Simulation summary

compound	symmetry	case	theory	remark	result
4H-SiC	No. 186	oxygen–vacancy complex (O_C–V_Si), 4H polytype, charge -2, on the Si site with 4 C at 1.88 to 1.89 Å and the C site with 4 Si at 1.88 to 1.90 Å, atom: Si with 1 O at 1.83 Å and 3 C at 1.85 to 1.87 Å, 1.8 Å from the defect	r2SCAN ΔSCF	such values missed their lab check; the frozen core may make Si's shifts 10 to 20% too large	ΔE_B(Si 2p) relative to the same site in the perfect lattice 0.51 eV; Si 2p core-level binding energy shift relative to the average over Si sites in the perfect crystal 0.50 eV; initial-state contribution to the Si 2p core-level shift relative to the same site in the perfect crystal 0.42 eV; final-state contribution to the Si 2p core-level shift relative to the same site in the perfect crystal 0.09 eV
aqueous [Sr(OH)(H2O)7]⁺	-	distorted square antiprismatic, singlet	B3LYP-D4/C-PCM with no outer waters	-	Sr–OH bond length 2.575 Å; shortest Sr–O(aqua) bond length 2.597 Å; Sr–H2O bond length (max) 2.753 Å
melt-quenched amorphous InGaZnO4 (quench rate 3 K/ps)	-	metal atom (of those within 4 Å) whose 1s level changes most at interstitial H (charge +1)	r2SCAN meta-GGA	such values missed their lab check; a learned potential made the glass; some sites include a lasting rearrangement of the glass	average magnitude of C_Q(⁷¹Ga) over 5 such Ga sites 15.6 MHz; absolute ⁷¹Ga C_Q (lowest of 5 sites where that metal is Ga) 3.2 MHz; maximum absolute ⁷¹Ga quadrupolar coupling constant C_Q among 5 sites where that atom is Ga 33.1 MHz; 1σ dispersion of the absolute quadrupole coupling constant C_Q of gallium-71 over 5 sites occupied by gallium 11.3 MHz
monoclinic HfO2	P21/c	Hg on Hf's site, net spin 0 μB at charge 0 and 1 μB at charge -1	r2SCAN meta-GGA	a lower electronic state was found; such energies were too low in their lab check	vertical emission energy for radiative electron capture at charge state 0 0.28 eV
sapphire (Al2O3)	-	carbon–magnesium complex (C_Al–Mg_Al), charge 0, atom: C with 3 O at 1.28 to 1.32 Å, part of the defect	HSE06 ΔSCF on r2SCAN geometries	such values missed their lab check	C 1s core-level binding energy shift relative to substitutional C on the Al site in charge state +1 -0.45 eV
3C-SiC (space group F-43m) doped with 3.0×10²¹ cm⁻³ Bi occupying 6.25% of the C sites	-	periodically repeated neutral dopants, lattice constants fixed at the undoped r2SCAN values, no SOC	TASK on r2SCAN geometries	not checked against measurements; the valence band edge is ill-defined	computed mean energy of the Bi p level in the gap (above the valence band edge) 0.30 eV; computed bottom of the Bi p level in the gap (above the valence band edge) -0.26 eV; computed top of the Bi p level in the gap (above the valence band edge) 0.90 eV; Bi p gap-state occupancy 100 %; share on Bi of the Bi p level in the gap 32 %
interstitial O at an asymmetric Σ75 (3 -4 0)/(2 -11 10) GB in fcc Cu, 52.2°	-	site at rank 1 of 96 in descending stability according to a machine-learned interatomic potential, solute atoms per area 1.04 nm⁻²	PBEsol + Landauer transport	the same calculation in r2SCAN missed its lab check on pure metals' clean boundaries; may depend on the cell's size	solute contribution to the specific grain boundary resistance 0.082 fΩ m²; RA product 0.277 fΩ m²; electron reflection coefficient R (mean) 24.5 %; specific Landauer conductance (per unit area) 0.8828 ×10¹⁵ S/m²
gas-phase reaction RuO2 → RuO + O	-	-	a collision-limit estimate on r2SCAN-D4//PBE0-D3(BJ)	not checked against measurements; spin-orbit coupling is treated only roughly	log10 of an upper bound on the high-pressure rate constant in s⁻¹ at 200 °C -40.1; log10 of an upper bound on the high-pressure rate constant in s⁻¹ at 300 °C -30.1; log10 of an upper bound on the high-pressure rate constant in s⁻¹ at 400 °C -23.1
diamond cubic Si	No. 227	aluminum–gold complex (Al_Si–Au_Si), charge -1, spin 1/2, about Cs symmetry, nucleus: Al with 3 Si at 2.43 to 2.44 Å and 1 Au at 2.53 Å, part of the defect, 3.77 Å from the atom with the most spin	HSE06 hybrid DFT	the isotropic part lacks core polarization	principal ²⁷Al hyperfine coupling of smallest magnitude -10.2 MHz; intermediate-magnitude principal value of the ²⁷Al hyperfine tensor -11.0 MHz; ²⁷Al principal hyperfine constant A_ii (largest in magnitude) -12.7 MHz
gaseous AuMe2	-	name: dimethylgold	B2GP-PLYP-D3(BJ)//ωB97X-D3(BJ)	not checked against measurements	VIE 8.25 eV; ionization energy (adiabatic) 7.32 eV; vertical electron affinity 1.68 eV; adiabatic electron affinity 2.65 eV; negative-ion vertical detachment energy 3.25 eV
gas-phase dissociative ionization e⁻ + SiMe2(NCO) → SiMe2⁺ + NCO + 2 e⁻	-	-	ωB97M-V//ωB97X-D3(BJ)	not checked against measurements	thermodynamic energy threshold E_thr at 0 K 11.69 eV
oxidation of the Ge–Ge bond in the germanium cluster model Ge(GeH3)3–GeH3 by peracetic acid in aqueous solution	-	+3 explicit H2O, 1 M etchant, 1-step oxidation	ωB97M-V/SMD//B3LYP-D4	this method missed its lab check; B3LYP-D4 and ωB97M-V disagree, so the saddle may be misplaced; probably too high, as this functional overestimates saddles with a long O-O bond; ωB97M-V's barriers for Ge and SiGe are far above those from measured etch rates	gas-phase electronic energy term in the Gibbs free energy barrier ΔG‡ at 25 °C 143.6 kJ mol⁻¹; continuum solvation component of the Gibbs free energy barrier at 25 °C -45.0 kJ mol⁻¹; ZPE contribution to ΔG‡ at 25 °C -1.3 kJ mol⁻¹; thermal enthalpy term in the activation free energy at 25 °C 4.5 kJ mol⁻¹; entropic barrier −TΔS‡ at 25 °C 48.2 kJ mol⁻¹
bare (0001) face of ruthenium	-	reaction [C5HF6O2]* + Hf(NMe2)4 → NMe2* + [C5HF6O2]Hf(NMe2)3* (Hf(NMe2)4 = tetrakis(dimethylamido)hafnium) at a full inhibitor layer of hexafluoroacetylacetone (enol) (bound by Hhfac → C5HO2F6* + ½ H2; 2.5 per nm²), at a gas pressure of 10 Pa, in a 1.57 nm² simulation cell	transition-state theory on optB88-vdW//r2SCAN+rVV10	not checked against measurements; from a constrained structure, not a true saddle; the final products' energy is unknown; with estimated vibrations	log10 of the net rate per site in s⁻¹ at 150 °C, ignoring competing reactions -28.3; log10 of the net rate per site in s⁻¹ at 250 °C, ignoring competing reactions -24.2; log10 of the net rate per site in s⁻¹ at 350 °C, ignoring competing reactions -21.4
cubic NiAl	No. 221	surface step with line direction [1-10] on the (110) plane, single-height step on vicinal (5 5 -1) with 14.3 Å wide terraces, no reconstruction, PBEsol lowest-energy edge at midpoint chemical potentials, minimum coordination number 7 at Al, 0.5 extra Al atoms per repeat unit with respect to the bulk and terraces	RPBE on rescaled PBEsol geometries	the same calculation in r2SCAN+rVV10 missed its lab check	E_step per period (μ halfway between the pure-element limits) 468 meV; step energy per unit length at chemical potentials midway between the pure-element limits 113.5 meV/Å; formation energy per step period at the chemical potential of elemental nickel 790 meV; formation energy per step period at the chemical potential of elemental aluminum 146 meV
bond scission of adsorbed SiHI that gives SiI* and H* on molybdenum (321)	-	-	harmonic transition-state theory on rev-vdW-DF2	this method missed its lab check on barriers	log10(k_f/s⁻¹) at 200 °C 13.0; log10(k_f/s⁻¹) at 300 °C 13.1; log10(k_f/s⁻¹) at 400 °C 13.1; log₁₀(k_−1/s⁻¹), reverse step, per site with θ = 1 for each reacting adsorbate, T = 300 °C 9.2
amorphous SiO2 with 4.1 OH per 100 Å² of surface	-	reaction O-H* + butanal → O-(butanal·H)*, at a gas pressure of 10 Pa, in a 1.45 nm² simulation cell	transition-state theory on optB88-vdW//r2SCAN+rVV10	r2SCAN+rVV10 missed its lab check on sticking probabilities; one patch of a glass that a learned potential made; the slab has a lower form	Arrhenius activation energy of the reaction from the adsorbed state at 250 °C 1.18 eV; decadic logarithm of the rate coefficient in s⁻¹ for reaction out of the adsorbed state at 250 °C 1.0; base-10 logarithm of the reverse rate coefficient in s⁻¹ at 250 °C 7.6; log10 of the forward rate per site in s⁻¹ at 250 °C, ignoring the reverse reaction -0.5